r2SCAN meta-GGA gives an Al–N defect pair (Al_Y–N_O) in cubic O3Y2 (space group Ia-3) (charge +3, on the Y site with 6 O at 2.25 to 2.33 Å, atom: Al with 3 O at 1.76 to 1.78 Å and 1 N at 1.91 Å, part of the defect) a Bader charge of Al (ground state) of 2.44 e. HSE06 hybrid DFT predicts that Ni on the Pb site in tetragonal O3PbTi (space group P4mm) (remark: less sure for a partly filled d or f shell; a charge may not be stable; the host's gap is unsure; this method missed its lab check) has a transition level below conduction band (-1/-2) of 0.07 eV. PBEsol (partly with r²SCAN force constants) + T-matrix and Boltzmann transport gives the Li interstitial in rutile O2Sn (space group P4_2/mnm) (charge +1, no free-carrier scattering, 1e20 defects/cm³) (remark: the same calculation in r2SCAN missed its lab check on dopants that give free carriers; the defect's scattering is probably a little low) a mean phonon-defect scattering rate from the force-constant change alone (1.5 THz) of 0.90 ns⁻¹, a mean phonon-defect scattering rate from the force-constant change alone (2 THz) of 4.2 ns⁻¹, a mean phonon-defect scattering rate from the force-constant change alone (3 THz) of 30 ns⁻¹, a mean phonon-defect scattering rate from the force-constant change alone (4 THz) of 23 ns⁻¹, a mean phonon-defect scattering rate from the force-constant change alone (6 THz) of 35 ns⁻¹ and a mean phonon-defect scattering rate from the force-constant change alone (8 THz) of 92 ns⁻¹. HSE06 hybrid DFT predicts that a Si vacancy near the interface of nitrided SiO2 on the polar faces of 4H-SiC (3.2 Å into the 4H-SiC from interface 1, the Si face, (0001), of 4H-SiC against nitrided SiO2) (remark: one site in one model; one charge is only metastable; this method missed its lab check) has a transition level above valence band of 4H-SiC (-3/-4) of 3.24 eV. PBEsol ΔSCF on r²SCAN geometries predicts that an As–Ca defect pair (As_N–Ca_Ga) in GaN (charge +3, atom: N with 1 As at 1.89 Å, 2 Ga at 1.94 to 1.96 Å and 1 Ca at 2.24 Å, 1.7 Å from the defect) (remark: such values missed their lab check) has a core-level N 1s binding-energy shift (relative to the perfect crystal) of 1.02 eV. HSE06-D3(BJ)//r²SCAN+rVV10 gives the reaction Si-H* + InMe2(dmp) → Si-InMe(dmp)* + CH4 (ligand exchange on a hydrogen-ended surface; dmp = 3-dimethylaminopropyl) on Si(100)-(2×1) with a monolayer of hydrogen (one H on every dimerized Si) (1.18 nm² cell) (remark: not checked against measurements) an activation barrier (from the adsorbed state) of 1.29 eV, a transition-state energy (relative to the separated reactants) of 0.61 eV and a reverse barrier (from the adsorbed products) of 2.11 eV. RPBE//rev-vdW-DF2 predicts that the NH3 + F → NH2 + HF reaction with all species adsorbed on Hf/N-terminated HfN(100) (remark: freeing the products takes more than this barrier; the path's real top is probably higher; only an estimate, as no saddle converged; a reactant or product has no intact minimum) has an activation barrier from the separately adsorbed reactants of 1.73 eV. r²SCAN+rVV10//rev-vdW-DF2 predicts that the reaction Al(CH3)2(Cp)* → Al(CH3)2* + (Cp)* on Al/Cu-terminated η2-CuAl(001) (axes b < c < a) (remark: the same calculation in rev-vdW-DF2 missed its lab check) has an activation barrier from the adsorbed reactant of 0.23 eV and an energy of the transition state relative to the gas-phase reactant of -1.46 eV. r2SCAN meta-GGA predicts that a Zn atom (bonded to 4 O; 2.95 Å from the defect) at an O vacancy holding two H (charge 0; as two H on metals; the missing O was bonded to 3 In and 1 Zn; nearest metals Zn at 2.3 Å, In at 2.3 Å, In at 2.4 Å, In at 2.5 Å and In at 3.0 Å) in a-InGaZnO (In:Ga:Zn = 1:3:6) (remark: such values missed their lab check; a learned potential made the glass) has a quadrupole coupling C_Q of ⁶⁷Zn of 23.2 MHz and a field-gradient asymmetry η of 0.10. rev-vdW-DF2 gives the band of the bend of OH bonded to Ga and Mo (mixed with the Mo-Cl stretch of Cl bonded to Mo; the lower in wavenumber of 2 such; one mode per cell) at the reacting site after the step O-H* + MoO2Cl2 → O-MoO2Cl* + HCl on a-InGaZnO4 (6.9 OH/nm²) (1.2 nm² cell) (remark: such values missed their lab check in r2SCAN+rVV10; one small patch, and a learned potential made the glass; the product may have lower forms; less sure, as it couples to atoms that were held) a harmonic wavenumber of 392 cm-1. r²SCAN on r²SCAN+rVV10 geometries predicts that a surface O atom (bonded to H and Zn; accepting an H bond from O; 0.6 Å above the adsorbate-free surface's top heavy atom) beside reacted B2H6 (rearranged) on hydroxylated wurtzite ZnO(0001) (5.6 bridging OH/nm²) (coverage 0.92 per nm²) (remark: the slab has an unscreened polarization field; other products may be lower) has a Bader charge of O (ground state) of -1.27 e and a Bader charge of O (with the core hole, counting its charge) of -0.84 e. RPBE on r²SCAN geometries gives gallium impurity atoms dissolved in CMo2 (space group Pbcn) (rich limits set by the pure elements or spontaneous vacancies, ignoring other compounds) (remark: not checked against measurements) an equilibrium activation energy of diffusion as an interstitial, from its most stable site (Mo-rich) of 4.09 eV and an equilibrium activation energy of diffusion as an interstitial, from its most stable site (C-rich) of 4.36 eV. HSE06 on r²SCAN geometries gives an O vacancy (charge +1; the missing O was bonded to 1 In and 2 Ga; nearest metals Ga at 1.6 Å, In at 1.8 Å, Ga at 2.6 Å, Ga at 3.3 Å and In at 3.4 Å) in a-In-Ga-O (cation ratio In:Ga = 1:2) (remark: not checked against measurements; a learned potential made the glass; this form is never the stable one in HSE06) a standard deviation of the whole ESR pattern from In, Ga and H hyperfine splittings of 137.9 mT, a standard deviation of the whole ESR pattern from In, Ga and H hyperfine splittings (without the nucleus that adds most) of 57.2 mT and a participation ratio of the spin (as a share of a cell of about 180 atoms) of 0.039. RPBE gives a dangling bond of Si3≡Si• type near the Si(001)/SiO2 interface (model 3) (0.8 Å into the Si from interface 2, total charge 0, reaction: Si• + HF → Si-F + H) (remark: one path at one site in one model; not checked against measurements) a reaction energy from separated reactants to separated products of 0.74 eV. rev-vdW-DF2 predicts that N absorbed interstitially just under the Si-terminated TaSi2(10-12) surface (the most weakly bound atom of an adsorbed layer of 4.9 N atoms/nm² (5 per cell), with the others left on the surface, most stable site up to 2.15 Å deep) has a vibrational frequency of N in the fixed host (lowest of three modes) of 391 cm⁻¹, a vibrational frequency of N in the fixed host (middle of three modes) of 497 cm⁻¹ and a vibrational frequency of N in the fixed host (highest of three modes) of 656 cm⁻¹. DD-PBE0 on HSE06 geometries predicts that a N–Zr defect pair (N_O–Zr_Al) in alpha-Al2O3 (space group R-3c) (charge +1, spin 1/2, about C1 symmetry, nucleus: Al with 5 O at 1.81 to 2.03 Å and 1 N at 1.93 Å, 1.93 Å from the atom with the most spin) has a net spin on the atom (in its Voronoi cell) of 0.000 electrons. PBEsol on HSE06 geometries gives Al on Zr's site next to Si on Zr's site in monoclinic ZrO2 (space group P21/c) (charge 0, spin 1/2, about C1 symmetry, nucleus: Al with 6 O at 1.87 to 2.02 Å, part of the defect, 4.98 Å from the atom with the most spin) (remark: a lower, rearranged state exists) a quadrupole coupling eQVzz/h of ²⁷Al of 5.69 MHz and a net spin on the atom (in its Voronoi cell) of 0.000 electrons. RPBE//rev-vdW-DF2 gives the reaction Ni(iPr-amd)2* → Ni(iPr-amd)* + iPr-amd* on Al/Ni-terminated NiAl(110) precovered with 12.2 Al per nm² (1.64 nm² cell, iPr-amd: N,N'-diisopropylacetamidinate) (remark: the saddle has no imaginary mode on a rigid slab; the surface itself rearranges; the clean surface was searched harder than the layer; it binds differently on the clean surface) an energy of the transition state less that on the clean surface, both relative to the gas of -1.65 eV. DFT-LDA gives perovskite BaZrO3 with 1 In and 1 Nb both substituting for Zr per 8 formula units (lowest arrangement found, stress-free, space group P-1, pseudocubic axes a ≤ b ≤ c, single domain at 0 K and fixed strain) (remark: not checked against measurements; its symmetry isn't settled) a permittivity between fields of ±1 MV/cm (along a) of 58.9, a polarization induced by 1 MV/cm (along a) of 5.13 μC/cm² and an energy density stored at 1 MV/cm (along a) of 2.53 J/cm³. PBE0-D3(BJ)//ωB97X-D3(BJ) predicts that the gas-phase protolysis YCp3 + HCl → YCp2Cl + CpH (remark: the same calculation in ωB97M-V missed its lab check on transition metals' reaction enthalpies) has a reaction enthalpy at 298 K of -49.6 kJ/mol. r2SCAN meta-GGA gives a La–N defect pair (La_Zr–N_O) in HfO4Zr (space group Pc) (polar orthorhombic phase, Hf and Zr in alternate (001) planes, charge +2, on the O site with 2 Hf at 2.04 to 2.13 Å and 1 Zr at 2.17 Å, atom: N with 2 O at 1.47 to 1.48 Å, 2 Hf at 2.12 to 2.28 Å and 1 La at 3.20 Å, part of the defect) a Bader charge of N (ground state) of -0.28 e. r²SCAN on r²SCAN+rVV10 geometries predicts that two Mg atoms substituting for Zn, paired, at the 180° domain wall on (21-30) in wurtzite ZnO (an IDB* with a kink every 2½ cells, whose step moves those kinks, charge 0, defect at (0.333, 0.667, 0) and (-0.667, -0.333, 0) of the non-polar parent's cell, one defect per 89 Å² of wall) (remark: not checked against measurements) has a binding energy to the wall (positive if they attract) of 0.029 eV and a size of its energy difference between the two domains of 0.000 eV. RPBE//rev-vdW-DF2 gives the reaction Al(Me-amd)(C2H5)* → Al(Me-amd)* + C2H5* on Al/Cu-terminated θ-CuAl2(101) (Me-amd: N,N'-dimethylacetamidinate) (remark: this method puts whole depositions too far uphill) a reaction energy (each species adsorbed separately) of 0.07 eV. optB86b-vdW on r²SCAN geometries gives K diffusion by exchange with a vacancy in Al (space group Fm-3m) (on Al's site, paired with a vacancy of Al) (remark: the same calculation in r2SCAN missed its lab check on differences between solutes) an activation energy of diffusion with equilibrium vacancies of 0.58 eV and an activation energy of diffusion at a fixed vacancy concentration of 0.06 eV.